Calculated properties

At the r2SCAN+rVV10 level, HfO₂ in the tetragonal P42/nmc structure with S substituted on 1.56% of the anion sites (Hf₃₂O₆₃S cell at its equilibrium lattice parameters) (remark: the tetragonal cell is distorted, and is tetragonal only on average; the cell is held, and may deform if free) shows a mean Born dynamical charge of Hf of 5.20 e, a mean Born dynamical charge of O of -2.61 e and a mean Born dynamical charge of S of -1.88 e.